First-principles data

surface reaction AlHI2* → AlI2* + H* on aluminum-terminated D023-ZrAl3(110) by harmonic transition-state theory on r2SCAN+rVV10//rev-vdW-DF2 (remark: the same calculation in rev-vdW-DF2 missed its lab check on barriers) → 200 °C forward rate constant, log10(k/s⁻¹) 9.7, 300 °C forward rate constant, log10(k/s⁻¹) 10.4, 400 °C forward rate constant, log10(k/s⁻¹) 10.8, log10 of the reverse rate constant in s⁻¹ at 300 °C, per site at unit coverages 11.5, log10 of the reactive sticking coefficient at 300 °C 0.0